First-principles data

BaAu2ZnSn in I-4m2, no. 119 by DFT-r2SCAN → interband ε2 (0.5 eV) 30, interband ε2 (0.75 eV) 43, interband ε2 (1 eV) 30, interband ε2 (1.25 eV) 29, interband ε2 (1.5 eV) 31, interband ε2 (2 eV) 17
Na2BaSi4 in Ima2 by DFT-r2SCAN → electron mass (along a) 0.62 m_e, electron mass (along c) 0.78 m_e, electron mass (along b) 1.9 m_e
C14 HoOs2 by DFT-r2SCAN → electrons per atom (filled shells, Ho 5d) 2.2, band centre from the Fermi level (filled shells, Ho 5d) -2.76 eV, electrons per atom (filled shells, Os 5d) 6.9, band centre from the Fermi level (filled shells, Os 5d) -3.06 eV
Pd3ScO6 in Cmmm, no. 65 by DFT-HSE06 → theoretical band gap 0.00 eV
H-type lanthanum disilicate in P-1, no. 2 by r2SCAN shifted to the HSE06 gap → onset of direct absorption at 1 per μm 6.88 eV, theoretical onset above band gap 0.04 eV, onset of direct absorption at 10 per μm 7.15 eV, direct absorption at 589 nm 0.00 per μm, efficiency of an ideal solar cell 0.5 μm thick by direct absorption 0.0 %
Sc2Ag3 in I4/mmm, no. 139 by DFT-r2SCAN → elastic constant (C11) 116 GPa, elastic constant (C12) 91.4 GPa, elastic constant (C13) 75.5 GPa, elastic constant (C33) 127 GPa, elastic constant (C44) 46.2 GPa, elastic constant (C66) 69.9 GPa
Na3FeH7 in P42/mnm, no. 136 by DFT-r2SCAN → energy above hull 0.0 meV/atom, cohesive energy 2.43 eV/atom, density 2.04 g/cm³
Pb2V2O5(SeO3)2 in P-1 by r2SCAN shifted to the HSE06 gap → refractive index at 589 nm (at 27° from a) 2.18, refractive index at 589 nm (at 22° from c) 2.30, refractive index at 589 nm (at 36° from b) 2.37
C30H28N4 in P-1, no. 2 by r2SCAN+rVV10 shifted to the HSE06 gap → refractive index at 589 nm (at 45° from c) 1.61, refractive index at 589 nm (at 10° from a) 1.85, refractive index at 589 nm (at 46° from c) 2.18
GdRuRhGe2 in I-4m2, no. 119 by DFT-r2SCAN → energy of formation -0.84 eV per atom
MgNiZn11 in C2/m, no. 12 by DFT-r2SCAN → mean Bader charge (Mg) 1.62 e, mean Bader charge (Ni) -0.47 e, mean Bader charge (Zn) -0.10 e
HfTiRuRh in F-43m by DFT-r2SCAN → bulk modulus 205 GPa
VCrRhPt in I-4m2, no. 119 by DFT-r2SCAN → shear modulus 114 GPa, Young's modulus 286 GPa, Poisson ratio 0.26, density 12 g/cm³, hydrostatic bulk modulus 199 GPa, universal anisotropy index 0.88
MnZn5 in Cmmm, no. 65 by DFT-r2SCAN → nearest neighbours (Zn–Zn) 2.65 Å, nearest neighbours (Mn–Zn) 2.69 Å
Zr6BI12 in R-3, no. 148 by r2SCAN+rVV10 → nearest neighbours (Zr–B) 2.33 Å, nearest neighbours (Zr–I) 2.88 Å
Zr2Pt9Sn in P4/mmm by DFT-r2SCAN → energy of formation -0.88 eV per atom
K2LiCaBr5 in Cmc21, no. 36 by r2SCAN+rVV10 → energy of formation -2.05 eV per atom
VFeCoZn in F-43m, no. 216 by DFT-r2SCAN → absorption of a small sphere in water (400 to 700 nm) 9.2 μm²/μm³, absorption of a small sphere in water (700 to 1350 nm) 3.9 μm²/μm³
SrAg6Si2 in P4/mmm, no. 123 by DFT-r2SCAN → mean Bader charge (Sr) 1.41 e, mean Bader charge (Ag) -0.14 e, mean Bader charge (Si) -0.27 e
AcIrAsO in P4/nmm, no. 129 by DFT-r2SCAN → mean Bader charge (Ac) 2.12 e, mean Bader charge (Ir) -0.48 e, mean Bader charge (As) -0.21 e, mean Bader charge (O) -1.44 e
NaInF3 in C2/m, no. 12 by r2SCAN shifted to the HSE06 gap → refractive index at long wavelengths 1.58, electronic permittivity 2.48, refractive index at 589 nm 1.61, birefringence at long wavelengths 0.120, birefringence at 589 nm 0.147, Abbe number 25
Na2BiCrF8 in Cmmm by r2SCAN+U → field gradient Vzz (Na) 0.34 ×10²¹ V/m², field gradient's asymmetry (Na) 0.54, quadrupole coupling size (Na) 0.844 MHz, highest NQR line (Na) 0.442 MHz, field gradient Vzz (Bi) 38.7 ×10²¹ V/m², field gradient's asymmetry (Bi) 0.92
KLi2PS4 in I-42m by DFT-HSE06 → theoretical least direct gap 3.53 eV, theoretical band gap with spin-orbit coupling 3.52 eV
Ba2NiIr3O12 in C2/m, no. 12 by r2SCAN+U → states at the Fermi level per eV per atom of its element (Ba 5d) 0.087, states at the Fermi level per eV per atom of its element (Ni 3d) 0.17, states at the Fermi level per eV per atom of its element (Ir 5d) 1.18, states at the Fermi level per eV per atom of its element (O 2p) 0.35